With DFT-LDA, we obtain for orthorhombic YSc3As3S (Amm2) (remark: doubtful: it includes the strain energy of another functional's geometry) a formation energy referenced to the Cmmm phases of Sc4As3S and Y4As3S of 11.30 meV per atom.